1. AlInSrSe4 (Ama2, orthorhombic): r2SCAN+rVV10 volume per atom 27.7 Å^3/atom